Simulation summary

HSE06 predicts that chlorine incorporated on the oxygen sublattice in cassiterite (SnO2) (charge state +1) (remark: its small supercell probably lowers the symmetry; rough, as an atom is too loosely held to be harmonic) has a smallest eigenvalue of the on-site force-constant matrix of Cl of 0.9 eV/Å², an on-site force constant of Cl along the intermediate principal axis of 13.2 eV/Å² and an on-site force constant of Cl along the stiffest direction of 25.8 eV/Å².